* orthorhombic PtSi(100) slab (space group Pnma), 11.2 Å slab: PBE (remark: doubtful: it includes the strain energy of another functional's geometry) surface energy γ 1.50 J/m2